Computed values

Compound & Case & Theory & Remark & Result \\
\hline
an isolated pair of neutral Ca and Ga atoms & lowest electronic state found, relative to the separate atoms & scalar-relativistic PBE0 & not checked against measurements & interaction energy (1.8 Å apart) 5.209 eV; interaction energy (2 Å apart) 2.368 eV; interaction energy (2.2 Å apart) 0.836 eV; interaction energy (2.4 Å apart) 0.088 eV; interaction energy (2.6 Å apart) -0.224 eV \\
neutral Pd atom interacting with a neutral Re atom in vacuum & lowest electronic state found, relative to the separated-atom limit & scalar-relativistic MP2 & not checked against measurements; lacks spin-orbit coupling, which matters here & interaction energy (2.2 Å apart) -1.214 eV \\
neutral Ni atom interacting with a neutral Rb atom in vacuum & lowest electronic state found, relative to the separated-atom limit & scalar-relativistic CCSD(T) & not checked against measurements; less sure, as one determinant describes the pair poorly & interaction energy (1.8 Å apart) 2.204 eV; interaction energy (2 Å apart) 0.761 eV \\
an isolated pair of neutral Ba and Pb atoms & lowest electronic state found, relative to the separate atoms & scalar-relativistic MP2 & not checked against measurements & interaction energy (1.1 Å apart) 257.1 eV \\
neutral Zr atom interacting with a neutral Tc atom in vacuum & lowest electronic state found, relative to the separated-atom limit & scalar-relativistic r²SCAN & not checked against measurements; r2SCAN's free Zr atom has a configuration that isn't the lowest in CCSD(T); r2SCAN's free Tc atom has a configuration that isn't the lowest in CCSD(T) & interaction energy (1.6 Å apart) 1.534 eV; interaction energy (1.8 Å apart) -3.283 eV; interaction energy (2 Å apart) -4.282 eV \\
neutral Mg atom interacting with a neutral K atom in vacuum & lowest electronic state found, relative to the separated-atom limit & scalar-relativistic LDA & not checked against measurements & interaction energy (0.4 Å apart) 1087.3 eV; interaction energy (0.45 Å apart) 795.4 eV; interaction energy (0.5 Å apart) 585.5 eV; interaction energy (0.6 Å apart) 337.1 eV; interaction energy (0.7 Å apart) 210.1 eV; interaction energy (0.8 Å apart) 140.5 eV \\
neutral Br atom interacting with a neutral Pt atom in vacuum & lowest electronic state found, relative to the separated-atom limit & scalar-relativistic PBE0 & not checked against measurements & interaction energy (0.35 Å apart) 9314.4 eV; interaction energy (0.4 Å apart) 6408.0 eV; interaction energy (0.45 Å apart) 4519.8 eV; interaction energy (0.5 Å apart) 3217.0 eV; interaction energy (0.6 Å apart) 1693.2 eV; interaction energy (0.7 Å apart) 963.9 eV \\
neutral Na atom interacting with a neutral K atom in vacuum & lowest electronic state found, relative to the separated-atom limit & scalar-relativistic r²SCAN & not checked against measurements & interaction energy (2.6 Å apart) 0.094 eV; interaction energy (2.8 Å apart) -0.156 eV \\
neutral O atom interacting with a neutral Ne atom in vacuum & lowest electronic state found, relative to the separated-atom limit & scalar-relativistic CCSD(T) & not checked against measurements & interaction energy (0.07 Å apart) 10410.2 eV; interaction energy (0.1 Å apart) 6187.5 eV; interaction energy (0.125 Å apart) 4336.1 eV; interaction energy (0.15 Å apart) 3187.3 eV; interaction energy (0.2 Å apart) 1919.7 eV; interaction energy (0.25 Å apart) 1262.9 eV \\
an isolated pair of neutral Sc and Te atoms & lowest electronic state found, relative to the separate atoms & scalar-relativistic LDA & not checked against measurements & interaction energy (0.25 Å apart) 11108.2 eV; interaction energy (0.3 Å apart) 7198.9 eV; interaction energy (0.35 Å apart) 4852.0 eV; interaction energy (0.4 Å apart) 3404.7 eV; interaction energy (0.45 Å apart) 2473.8 eV; interaction energy (0.5 Å apart) 1846.8 eV \\
neutral Li atom interacting with a neutral Ba atom in vacuum & lowest electronic state found, relative to the separated-atom limit & scalar-relativistic CCSD(T) & not checked against measurements & interaction energy (1.5 Å apart) 9.417 eV; interaction energy (1.6 Å apart) 6.957 eV; interaction energy (1.8 Å apart) 4.071 eV; interaction energy (2 Å apart) 2.681 eV; interaction energy (2.2 Å apart) 1.735 eV; interaction energy (2.4 Å apart) 1.138 eV \\
an isolated pair of neutral Na and Ca atoms & lowest electronic state found, relative to the separate atoms & scalar-relativistic Hartree-Fock & not checked against measurements & interaction energy (0.9 Å apart) 90.73 eV; interaction energy (1 Å apart) 65.37 eV; interaction energy (1.1 Å apart) 46.62 eV; interaction energy (1.2 Å apart) 32.90 eV; interaction energy (1.3 Å apart) 23.25 eV; interaction energy (1.4 Å apart) 16.65 eV \\
neutral Ar atom interacting with a neutral Cd atom in vacuum & lowest electronic state found, relative to the separated-atom limit & scalar-relativistic ωB97M-V & not checked against measurements; the basis may hold a barely bound electron too tightly & interaction energy (0.45 Å apart) 2096.8 eV \\
an isolated pair of neutral Ar and Co atoms & lowest electronic state found, relative to the separate atoms & scalar-relativistic ωB97M-V & not checked against measurements & interaction energy (0.5 Å apart) 936.4 eV; interaction energy (0.6 Å apart) 524.5 eV; interaction energy (0.7 Å apart) 286.8 eV; interaction energy (0.8 Å apart) 165.1 eV; interaction energy (0.9 Å apart) 101.4 eV; interaction energy (1 Å apart) 65.80 eV \\
neutral H atom interacting with a neutral Ca atom in vacuum & lowest electronic state found, relative to the separated-atom limit & scalar-relativistic MP2 & not checked against measurements & interaction energy (1.3 Å apart) 1.744 eV; interaction energy (1.4 Å apart) 0.583 eV; interaction energy (1.5 Å apart) -0.254 eV \\
neutral Tc atom interacting with a neutral Ta atom in vacuum & lowest electronic state found, relative to the separated-atom limit & scalar-relativistic r²SCAN & not checked against measurements; r2SCAN's free Tc atom has a configuration that isn't the lowest in CCSD(T); lacks spin-orbit coupling, which matters here & interaction energy (1.1 Å apart) 123.2 eV; interaction energy (1.2 Å apart) 71.33 eV; interaction energy (1.3 Å apart) 39.67 eV; interaction energy (1.4 Å apart) 20.29 eV; interaction energy (1.5 Å apart) 8.562 eV; interaction energy (1.6 Å apart) 1.656 eV \\